Relaxed structures from a DFT study of Cu(CH3CH(CH3)NC(CH2)NCH(CH3)CH3) adsorbed on Al/Cu-terminated η2-CuAl(001) (axes b < c < a)

They can include metastable forms and reference structures, such as a clean host or a free molecule. Learned potentials proposed many of the starting structures, and made any amorphous part.

A slab (Al72C8Cu67H16N2), relaxed in rev-vdW-DF2 with the first 96 atoms held:
165
Lattice="12.7364 0 0 -3.9308 11.6078 0 0 0 30" pbc="T T F"
Al 2.988 1.012 6
Al 9.356 1.012 6
Cu 0.957 2.48 6.026
Cu 7.325 2.48 6.026
Al 1.677 4.881 6
Al 8.045 4.881 6
Cu -0.354 6.35 6.026
Cu 6.015 6.35 6.026
Al 0.367 8.75 6
Al 6.735 8.75 6
Cu -1.664 10.219 6.026
Cu 4.704 10.219 6.026
Al 0.236 0.08 6.053
Al 6.604 0.08 6.053
Al -1.074 3.949 6.053
Al 5.294 3.949 6.053
Al -2.385 7.819 6.053
Al 3.984 7.819 6.053
Cu 3.058 3.192 7.314
Cu 9.426 3.192 7.314
Cu 1.748 7.061 7.314
Cu 8.116 7.061 7.314
Cu 0.438 10.931 7.314
Cu 6.806 10.931 7.314
Cu 5.284 1.789 7.399
Cu 11.652 1.789 7.399
Cu 3.973 5.659 7.399
Cu 10.341 5.659 7.399
Cu 2.663 9.528 7.399
Cu 9.031 9.528 7.399
Al 0.909 2.464 8.638
Al 7.277 2.464 8.638
Al -0.401 6.334 8.638
Al 5.967 6.334 8.638
Al -1.711 10.203 8.638
Al 4.657 10.203 8.638
Al 3.487 1.181 8.86
Al 9.855 1.181 8.86
Al 2.177 5.05 8.86
Al 8.545 5.05 8.86
Al 0.866 8.919 8.86
Al 7.235 8.919 8.86
Al 4.754 3.767 9.083
Al 11.123 3.767 9.083
Al 3.444 7.636 9.083
Al 9.812 7.636 9.083
Al 2.134 11.505 9.083
Al 8.502 11.505 9.083
Cu 1.69 0.572 10.321
Cu 8.059 0.572 10.321
Cu 0.38 4.442 10.321
Cu 6.748 4.442 10.321
Cu -0.93 8.311 10.321
Cu 5.438 8.311 10.321
Cu 2.605 3.039 10.406
Cu 8.974 3.039 10.406
Cu 1.295 6.908 10.406
Cu 7.663 6.908 10.406
Cu -0.015 10.777 10.406
Cu 6.353 10.777 10.406
Al 3.986 1.35 11.72
Al 10.354 1.35 11.72
Al 0.37 2.282 11.668
Al 6.738 2.282 11.668
Cu 4.707 3.75 11.694
Cu 11.075 3.75 11.694
Al 2.676 5.219 11.72
Al 9.044 5.219 11.72
Al -0.941 6.151 11.668
Al 5.427 6.151 11.668
Cu 3.397 7.62 11.694
Cu 9.765 7.62 11.694
Al 1.366 9.088 11.72
Al 7.734 9.088 11.72
Al -2.251 10.02 11.668
Al 4.117 10.02 11.668
Cu 2.086 11.489 11.694
Cu 8.455 11.489 11.694
Cu 1.75 0.593 12.982
Cu 8.119 0.593 12.982
Cu 0.44 4.462 12.982
Cu 6.808 4.462 12.982
Cu -0.87 8.331 12.982
Cu 5.498 8.331 12.982
Cu 2.666 3.059 13.067
Cu 9.034 3.059 13.067
Cu 1.355 6.928 13.067
Cu 7.723 6.928 13.067
Cu 0.045 10.798 13.067
Cu 6.413 10.798 13.067
Al 4.659 3.734 14.305
Al 11.028 3.734 14.305
Al 3.349 7.604 14.305
Al 9.717 7.604 14.305
Al 2.039 11.473 14.305
Al 8.407 11.473 14.305
Al 0.839 2.432 14.532
Al 7.183 2.449 14.532
Al -0.47 6.31 14.534
Al -1.761 10.188 14.535
Al 4.647 10.197 14.616
Al 6.034 6.302 14.694
Al 7.226 8.916 14.66
Al 3.428 1.169 14.763
Al 9.773 1.189 14.777
Al 2.063 4.998 14.752
Al 8.457 4.969 14.843
Al 0.818 8.897 14.763
Cu 4.032 5.726 15.868
Cu 9.203 9.595 16.035
Cu 11.79 1.848 16.071
Cu 5.436 1.872 16.073
Cu 10.493 5.705 16.07
Cu 5.002 8.11 16.122
Cu 2.83 9.555 16.076
Cu 1.205 0.411 16.162
Cu 7.588 0.38 16.204
Cu -0.096 4.287 16.183
Cu -1.389 8.147 16.153
Cu 6.161 4.463 16.547
Al 9.034 7.385 17.1
Cu 7.083 8.892 17.08
Al 1.372 11.245 17.134
Al 7.663 11.236 17.086
Al 3.957 3.453 17.198
Al 10.346 3.501 17.169
Cu 3.309 1.093 17.269
Cu 9.658 1.101 17.299
Al 1.318 2.6 17.304
Al 7.677 2.628 17.281
Cu 2.014 5.006 17.284
Al 0.092 6.512 17.274
Cu 0.717 8.876 17.276
Al -1.302 10.328 17.31
Cu 8.399 5.031 17.37
Al 2.812 7.487 17.456
Al 4.964 10.23 17.59
Al 6.51 6.655 17.991
Cu 4.31 5.575 18.257
N 3.732 7.318 19.183
C 4.799 8.175 19.585
H 8.697 8.809 19.593
N 6.009 7.595 19.692
C 4.573 9.585 19.657
H 3.546 9.91 19.847
H 2.156 6.173 19.882
H 7.467 10.056 19.873
H 1.506 8.582 20.202
H 5.323 10.179 20.189
C 2.866 6.881 20.349
C 7.96 9.181 20.32
H 8.327 6.412 20.474
C 6.964 8.091 20.723
H 4.236 5.292 20.945
C 2.047 8.01 20.973
H 8.508 9.516 21.215
C 7.71 6.869 21.266
C 3.666 6.117 21.402
H 6.336 8.504 21.533
H 7.007 6.107 21.63
H 2.675 8.701 21.554
H 1.301 7.577 21.657
H 4.377 6.774 21.926
H 8.378 7.161 22.09
H 2.981 5.691 22.151

A slab (Al72C8Cu67H16N2), relaxed in rev-vdW-DF2 with the first 96 atoms held:
165
Lattice="12.7364 0 0 -3.9308 11.6078 0 0 0 30" pbc="T T F"
Al 2.988 1.012 6
Al 9.356 1.012 6
Cu 0.957 2.48 6.026
Cu 7.325 2.48 6.026
Al 1.677 4.881 6
Al 8.045 4.881 6
Cu -0.354 6.35 6.026
Cu 6.015 6.35 6.026
Al 0.367 8.75 6
Al 6.735 8.75 6
Cu -1.664 10.219 6.026
Cu 4.704 10.219 6.026
Al 0.236 0.08 6.053
Al 6.604 0.08 6.053
Al -1.074 3.949 6.053
Al 5.294 3.949 6.053
Al -2.385 7.819 6.053
Al 3.984 7.819 6.053
Cu 3.058 3.192 7.314
Cu 9.426 3.192 7.314
Cu 1.748 7.061 7.314
Cu 8.116 7.061 7.314
Cu 0.438 10.931 7.314
Cu 6.806 10.931 7.314
Cu 5.284 1.789 7.399
Cu 11.652 1.789 7.399
Cu 3.973 5.659 7.399
Cu 10.341 5.659 7.399
Cu 2.663 9.528 7.399
Cu 9.031 9.528 7.399
Al 0.909 2.464 8.638
Al 7.277 2.464 8.638
Al -0.401 6.334 8.638
Al 5.967 6.334 8.638
Al -1.711 10.203 8.638
Al 4.657 10.203 8.638
Al 3.487 1.181 8.86
Al 9.855 1.181 8.86
Al 2.177 5.05 8.86
Al 8.545 5.05 8.86
Al 0.866 8.919 8.86
Al 7.235 8.919 8.86
Al 4.754 3.767 9.083
Al 11.123 3.767 9.083
Al 3.444 7.636 9.083
Al 9.812 7.636 9.083
Al 2.134 11.505 9.083
Al 8.502 11.505 9.083
Cu 1.69 0.572 10.321
Cu 8.059 0.572 10.321
Cu 0.38 4.442 10.321
Cu 6.748 4.442 10.321
Cu -0.93 8.311 10.321
Cu 5.438 8.311 10.321
Cu 2.605 3.039 10.406
Cu 8.974 3.039 10.406
Cu 1.295 6.908 10.406
Cu 7.663 6.908 10.406
Cu -0.015 10.777 10.406
Cu 6.353 10.777 10.406
Al 3.986 1.35 11.72
Al 10.354 1.35 11.72
Al 0.37 2.282 11.668
Al 6.738 2.282 11.668
Cu 4.707 3.75 11.694
Cu 11.075 3.75 11.694
Al 2.676 5.219 11.72
Al 9.044 5.219 11.72
Al -0.941 6.151 11.668
Al 5.427 6.151 11.668
Cu 3.397 7.62 11.694
Cu 9.765 7.62 11.694
Al 1.366 9.088 11.72
Al 7.734 9.088 11.72
Al -2.251 10.02 11.668
Al 4.117 10.02 11.668
Cu 2.086 11.489 11.694
Cu 8.455 11.489 11.694
Cu 1.75 0.593 12.982
Cu 8.119 0.593 12.982
Cu 0.44 4.462 12.982
Cu 6.808 4.462 12.982
Cu -0.87 8.331 12.982
Cu 5.498 8.331 12.982
Cu 2.666 3.059 13.067
Cu 9.034 3.059 13.067
Cu 1.355 6.928 13.067
Cu 7.723 6.928 13.067
Cu 0.045 10.798 13.067
Cu 6.413 10.798 13.067
Al 4.659 3.734 14.305
Al 11.028 3.734 14.305
Al 3.349 7.604 14.305
Al 9.717 7.604 14.305
Al 2.039 11.473 14.305
Al 8.407 11.473 14.305
Al 0.859 2.435 14.543
Al -0.449 6.32 14.546
Al 7.286 2.441 14.596
Al 5.933 6.381 14.58
Al -1.785 10.173 14.554
Al 4.593 10.184 14.555
Al 3.395 1.144 14.74
Al 8.55 5.044 14.689
Al 9.77 1.141 14.848
Al 2.133 5.032 14.776
Al 0.802 8.905 14.774
Al 7.171 8.938 14.773
Cu 5.373 1.833 15.941
Cu 11.793 1.836 16.049
Cu 6.352 4.346 15.958
Cu -0.004 4.279 16.142
Cu 4.16 5.668 16.067
Cu 10.523 5.705 16.065
Cu 2.818 9.578 16.076
Cu 9.171 9.579 16.108
Cu 1.201 0.415 16.199
Cu 7.555 0.451 16.228
Cu -1.414 8.136 16.206
Cu 4.963 8.131 16.215
Al 8.943 7.308 17.106
Al 2.706 7.355 17.143
Al 1.359 11.248 17.108
Cu 3.35 1.159 17.25
Al 10.562 3.558 17.25
Cu 8.416 4.888 17.152
Al 7.662 11.277 17.154
Al 1.414 2.622 17.305
Cu 2.139 4.95 17.326
Al 0.073 6.444 17.311
Cu 0.712 8.849 17.287
Cu 7.04 8.857 17.287
Al -1.284 10.355 17.316
Al 5.055 10.382 17.337
Cu 9.564 1.29 17.44
Al 7.106 2.579 17.546
Al 4.341 3.561 17.477
Al 6.274 6.378 17.548
Cu 8.897 3.212 18.99
N 5.758 3.298 18.977
H 4.654 1.584 19.372
H 4.61 5.639 19.458
C 5.704 5.708 19.501
C 6.383 4.439 19.613
C 5.222 2.305 19.997
H 7.006 1.042 20.05
N 7.606 4.26 20.093
H 10.213 5.136 20.088
H 6.034 6.498 20.182
H 3.443 3.504 20.404
H 8.069 6.308 20.418
C 6.291 1.515 20.744
C 8.206 5.332 20.922
C 4.232 2.966 20.953
C 9.705 5.093 21.066
H 5.803 0.716 21.324
H 6.862 2.15 21.436
H 9.901 4.109 21.523
H 3.747 2.197 21.573
H 4.737 3.678 21.624
H 10.157 5.863 21.709
H 6.45 5.526 22.221
C 7.534 5.366 22.299
H 7.704 4.411 22.82
H 7.959 6.174 22.912

A slab (Al72C8Cu67H16N2), relaxed in rev-vdW-DF2 with the first 96 atoms held:
165
Lattice="12.7364 0 0 -3.9308 11.6078 0 0 0 30" pbc="T T F"
Al 2.988 1.012 6
Al 9.356 1.012 6
Cu 0.957 2.48 6.026
Cu 7.325 2.48 6.026
Al 1.677 4.881 6
Al 8.045 4.881 6
Cu -0.354 6.35 6.026
Cu 6.015 6.35 6.026
Al 0.367 8.75 6
Al 6.735 8.75 6
Cu -1.664 10.219 6.026
Cu 4.704 10.219 6.026
Al 0.236 0.08 6.053
Al 6.604 0.08 6.053
Al -1.074 3.949 6.053
Al 5.294 3.949 6.053
Al -2.385 7.819 6.053
Al 3.984 7.819 6.053
Cu 3.058 3.192 7.314
Cu 9.426 3.192 7.314
Cu 1.748 7.061 7.314
Cu 8.116 7.061 7.314
Cu 0.438 10.931 7.314
Cu 6.806 10.931 7.314
Cu 5.284 1.789 7.399
Cu 11.652 1.789 7.399
Cu 3.973 5.659 7.399
Cu 10.341 5.659 7.399
Cu 2.663 9.528 7.399
Cu 9.031 9.528 7.399
Al 0.909 2.464 8.638
Al 7.277 2.464 8.638
Al -0.401 6.334 8.638
Al 5.967 6.334 8.638
Al -1.711 10.203 8.638
Al 4.657 10.203 8.638
Al 3.487 1.181 8.86
Al 9.855 1.181 8.86
Al 2.177 5.05 8.86
Al 8.545 5.05 8.86
Al 0.866 8.919 8.86
Al 7.235 8.919 8.86
Al 4.754 3.767 9.083
Al 11.123 3.767 9.083
Al 3.444 7.636 9.083
Al 9.812 7.636 9.083
Al 2.134 11.505 9.083
Al 8.502 11.505 9.083
Cu 1.69 0.572 10.321
Cu 8.059 0.572 10.321
Cu 0.38 4.442 10.321
Cu 6.748 4.442 10.321
Cu -0.93 8.311 10.321
Cu 5.438 8.311 10.321
Cu 2.605 3.039 10.406
Cu 8.974 3.039 10.406
Cu 1.295 6.908 10.406
Cu 7.663 6.908 10.406
Cu -0.015 10.777 10.406
Cu 6.353 10.777 10.406
Al 3.986 1.35 11.72
Al 10.354 1.35 11.72
Al 0.37 2.282 11.668
Al 6.738 2.282 11.668
Cu 4.707 3.75 11.694
Cu 11.075 3.75 11.694
Al 2.676 5.219 11.72
Al 9.044 5.219 11.72
Al -0.941 6.151 11.668
Al 5.427 6.151 11.668
Cu 3.397 7.62 11.694
Cu 9.765 7.62 11.694
Al 1.366 9.088 11.72
Al 7.734 9.088 11.72
Al -2.251 10.02 11.668
Al 4.117 10.02 11.668
Cu 2.086 11.489 11.694
Cu 8.455 11.489 11.694
Cu 1.75 0.593 12.982
Cu 8.119 0.593 12.982
Cu 0.44 4.462 12.982
Cu 6.808 4.462 12.982
Cu -0.87 8.331 12.982
Cu 5.498 8.331 12.982
Cu 2.666 3.059 13.067
Cu 9.034 3.059 13.067
Cu 1.355 6.928 13.067
Cu 7.723 6.928 13.067
Cu 0.045 10.798 13.067
Cu 6.413 10.798 13.067
Al 4.659 3.734 14.305
Al 11.028 3.734 14.305
Al 3.349 7.604 14.305
Al 9.717 7.604 14.305
Al 2.039 11.473 14.305
Al 8.407 11.473 14.305
Al 0.845 2.439 14.54
Al 7.223 2.446 14.536
Al 5.904 6.311 14.53
Al 4.6 10.179 14.544
Al -0.422 6.313 14.586
Al -1.744 10.187 14.589
Al 2.141 5.005 14.747
Al 8.498 5.038 14.739
Al 3.431 1.188 14.757
Al 9.796 1.162 14.777
Al 0.818 8.921 14.77
Al 7.181 8.902 14.761
Cu 11.805 1.845 16.084
Cu 5.445 1.851 16.062
Cu 4.13 5.72 16.066
Cu 10.484 5.736 16.055
Cu -1.358 8.133 16.095
Cu 9.196 9.526 16.078
Cu 2.823 9.581 16.082
Cu 1.226 0.409 16.162
Cu 7.606 0.413 16.163
Cu -0.092 4.288 16.158
Cu 6.276 4.283 16.15
Cu 4.976 8.151 16.172
Al 3.996 3.525 17.147
Al 2.639 7.362 17.147
Al 1.376 11.264 17.146
Al 10.395 3.547 17.21
Cu 2.01 5.006 17.245
Cu 8.392 4.98 17.218
Al 6.471 6.496 17.247
Al 7.775 11.233 17.154
Cu 3.341 1.147 17.268
Cu 9.719 1.134 17.3
Al 1.34 2.615 17.294
Al 7.72 2.608 17.293
Cu 0.729 8.883 17.294
Cu 7.116 8.855 17.272
Al 5.111 10.343 17.307
Al -1.311 10.389 17.403
Al 9.205 7.38 17.507
Al -0.09 6.372 17.55
Cu -1.173 8.409 18.709
N 9.869 7.377 19.338
N -0.703 6.455 19.388
C -2.075 6.234 19.716
H 8.425 8.793 19.708
H 1.294 6.509 19.866
H 0.542 4.076 19.962
C 10.157 5.056 20.149
H 7.368 6.542 20.188
H 9.093 4.929 20.329
C 8.956 8.04 20.324
H 10.806 4.211 20.366
C 0.37 6.212 20.399
C 0.556 4.754 20.829
C 7.89 7.14 20.95
H -2.268 9.475 20.953
H 1.534 4.644 21.323
H 0.163 8.18 21.309
C 9.728 8.794 21.405
H -0.215 4.439 21.547
H 7.142 7.768 21.456
C 0.228 7.124 21.614
H 8.322 6.462 21.7
H 9.036 9.394 22.015
H -2.483 8.1 22.075
H -0.673 6.867 22.192
H 1.098 7.007 22.278

A slab (Al72C8Cu67H16N2), relaxed in rev-vdW-DF2 with the first 96 atoms held:
165
Lattice="12.7364 0 0 -3.9308 11.6078 0 0 0 30" pbc="T T F"
Al 2.988 1.012 6
Al 9.356 1.012 6
Cu 0.957 2.48 6.026
Cu 7.325 2.48 6.026
Al 1.677 4.881 6
Al 8.045 4.881 6
Cu -0.354 6.35 6.026
Cu 6.015 6.35 6.026
Al 0.367 8.75 6
Al 6.735 8.75 6
Cu -1.664 10.219 6.026
Cu 4.704 10.219 6.026
Al 0.236 0.08 6.053
Al 6.604 0.08 6.053
Al -1.074 3.949 6.053
Al 5.294 3.949 6.053
Al -2.385 7.819 6.053
Al 3.984 7.819 6.053
Cu 3.058 3.192 7.314
Cu 9.426 3.192 7.314
Cu 1.748 7.061 7.314
Cu 8.116 7.061 7.314
Cu 0.438 10.931 7.314
Cu 6.806 10.931 7.314
Cu 5.284 1.789 7.399
Cu 11.652 1.789 7.399
Cu 3.973 5.659 7.399
Cu 10.341 5.659 7.399
Cu 2.663 9.528 7.399
Cu 9.031 9.528 7.399
Al 0.909 2.464 8.638
Al 7.277 2.464 8.638
Al -0.401 6.334 8.638
Al 5.967 6.334 8.638
Al -1.711 10.203 8.638
Al 4.657 10.203 8.638
Al 3.487 1.181 8.86
Al 9.855 1.181 8.86
Al 2.177 5.05 8.86
Al 8.545 5.05 8.86
Al 0.866 8.919 8.86
Al 7.235 8.919 8.86
Al 4.754 3.767 9.083
Al 11.123 3.767 9.083
Al 3.444 7.636 9.083
Al 9.812 7.636 9.083
Al 2.134 11.505 9.083
Al 8.502 11.505 9.083
Cu 1.69 0.572 10.321
Cu 8.059 0.572 10.321
Cu 0.38 4.442 10.321
Cu 6.748 4.442 10.321
Cu -0.93 8.311 10.321
Cu 5.438 8.311 10.321
Cu 2.605 3.039 10.406
Cu 8.974 3.039 10.406
Cu 1.295 6.908 10.406
Cu 7.663 6.908 10.406
Cu -0.015 10.777 10.406
Cu 6.353 10.777 10.406
Al 3.986 1.35 11.72
Al 10.354 1.35 11.72
Al 0.37 2.282 11.668
Al 6.738 2.282 11.668
Cu 4.707 3.75 11.694
Cu 11.075 3.75 11.694
Al 2.676 5.219 11.72
Al 9.044 5.219 11.72
Al -0.941 6.151 11.668
Al 5.427 6.151 11.668
Cu 3.397 7.62 11.694
Cu 9.765 7.62 11.694
Al 1.366 9.088 11.72
Al 7.734 9.088 11.72
Al -2.251 10.02 11.668
Al 4.117 10.02 11.668
Cu 2.086 11.489 11.694
Cu 8.455 11.489 11.694
Cu 1.75 0.593 12.982
Cu 8.119 0.593 12.982
Cu 0.44 4.462 12.982
Cu 6.808 4.462 12.982
Cu -0.87 8.331 12.982
Cu 5.498 8.331 12.982
Cu 2.666 3.059 13.067
Cu 9.034 3.059 13.067
Cu 1.355 6.928 13.067
Cu 7.723 6.928 13.067
Cu 0.045 10.798 13.067
Cu 6.413 10.798 13.067
Al 4.659 3.734 14.305
Al 11.028 3.734 14.305
Al 3.349 7.604 14.305
Al 9.717 7.604 14.305
Al 2.039 11.473 14.305
Al 8.407 11.473 14.305
Al 0.851 2.444 14.537
Al 7.209 2.436 14.537
Al -0.46 6.313 14.528
Al -1.767 10.181 14.546
Al 5.93 6.331 14.591
Al 4.631 10.21 14.598
Al 9.797 1.197 14.745
Al 0.825 8.903 14.738
Al 3.426 1.159 14.78
Al 2.127 5.028 14.758
Al 8.504 5.006 14.76
Al 7.194 8.885 14.767
Cu 5.436 1.834 16.084
Cu 11.813 1.84 16.064
Cu 10.511 5.699 16.062
Cu 4.102 5.757 16.076
Cu 4.983 8.199 16.11
Cu 2.827 9.551 16.069
Cu 9.184 9.582 16.078
Cu 1.22 0.417 16.175
Cu 7.588 0.395 16.18
Cu -0.07 4.286 16.153
Cu 6.28 4.288 16.155
Cu -1.409 8.146 16.15
Al 10.377 3.501 17.149
Al 9.064 7.36 17.142
Al 7.68 11.227 17.117
Cu 9.696 1.12 17.244
Al 4.009 3.534 17.151
Al 0.091 6.504 17.247
Cu 0.692 8.879 17.208
Al 1.416 11.233 17.211
Cu 3.343 1.129 17.302
Al 1.351 2.622 17.305
Al 7.703 2.606 17.284
Cu 2.042 5.02 17.27
Cu 8.407 4.984 17.273
Cu 7.102 8.856 17.289
Al -1.283 10.352 17.303
Al 6.399 6.426 17.397
Al 2.783 7.45 17.497
Al 4.95 10.377 17.617
Cu 5.295 8.083 18.703
N 3.304 7.876 19.305
N 4.492 9.912 19.461
C 3.241 9.262 19.686
H 9.323 1.04 19.81
H 3.233 5.886 19.825
H 7.106 10.755 20.009
C 2.135 9.891 20.14
H 0.916 6.848 20.212
H 1.203 9.355 20.301
H 7.659 0.816 20.39
C 3.096 6.842 20.366
H 2.16 10.947 20.409
C 8.71 0.569 20.597
C 5.023 10.668 20.646
H 6.692 9.291 20.931
C 6.508 10.374 20.851
C 1.697 6.819 20.987
H 5.179 6.853 21.008
C 4.171 6.935 21.45
H 4.473 10.265 21.515
H 8.988 1.027 21.559
H 1.569 5.889 21.561
H 1.546 7.663 21.675
H 6.867 10.862 21.77
H 4.102 7.894 21.989
H 4.051 6.124 22.184
